DFT results

Calculations on a surface Ga atom (bonded to 3 As, and to Cl of the adsorbate; 0.3 Å below the adsorbate-free surface's top heavy atom) beside the adsorbed product of the step MoO2Cl2 → MoO2Cl* + Cl* on bare GaAs (110) substrate (surface coverage 0.74 nm⁻²) with r2SCAN ΔSCF on r2SCAN+rVV10 geometries (remark: its lab check passed, but had no case like this; the product may have lower forms) yield a Ga 2p3/2 CLS relative to the substrate component of 0.23 eV, an initial-state contribution to the Ga 2p3/2 core-level shift relative to the substrate peak of -0.09 eV and a final-state (screening) contribution to the Ga 2p3/2 binding energy shift from the substrate line of 0.32 eV.
With PBEsol ΔSCF on r2SCAN+rVV10 geometries, we obtain for a Ga atom (in CH4GaO; bonded to C and O, and to 2 O of the surface) of the adsorbed product of the step O-GaMe2* + H2O → O-GaMe(OH)* + CH4 (earlier: GaMe3 binds at O-H and loses Me as CH4) on a-InGaZnO4 (6.9 OH/nm²) (surface coverage 0.86 nm⁻²) (remark: its lab check passed, but had no case like this; one small patch, and a learned potential made the glass; the surface is metastable, as it has a lower form; the product may have lower forms) a Ga 2p3/2 CLS relative to the substrate component of 0.78 eV.
With HSE06 ΔSCF on r2SCAN+rVV10 geometries, we obtain for a surface Ga atom (bonded to 3 O, and to S of the adsorbate; level with the adsorbate-free surface's top heavy atom; one of 2 alike) beside reacted EtSH (split into C2H5S (on Ga) and H (on O)) on bare (010) face of beta-Ga2O3 (surface coverage 0.73 nm⁻²) (remark: its lab check passed, but had no case like this; the surface is metastable, as it has a lower form; other products may be lower) a Ga 2p3/2 CLS relative to the substrate component of -0.19 eV.
With HSE06 ΔSCF on r2SCAN+rVV10 geometries, we obtain for a surface Ga atom (bonded to 4 N, and to Mo of the adsorbate; 1.2 Å below the adsorbate-free surface's top heavy atom) beside the adsorbed product of the step MoO2Cl2 → MoO2Cl* + Cl* on bare GaN (10-10) substrate (surface coverage 1.01 nm⁻²) (remark: its lab check passed, but had no case like this; the product may have lower forms) a Ga 2p3/2 CLS relative to the substrate component of 0.57 eV.